Simulation summary

LiFePO$_4$ (lithium iron(II) phosphate) (Cmcm, orthorhombic), neutral vacant O site (VO) (3-fold site), 28-atom supercell, elemental reference states by vdW-DF-C09 (remark: doubtful: it includes the strain energy of another functional's geometry) => E$_{form}$ 4.53 eV
CdHg$_5$STe$_5$ (Cm, monoclinic), neutral native Cd interstitial (Cd$_\text{i}$), 36-atom supercell, elemental reference states by r2SCAN meta-GGA (remark: doubtful: a label or description may not fit the structure that was computed) => E$_{form}$ 0.71 eV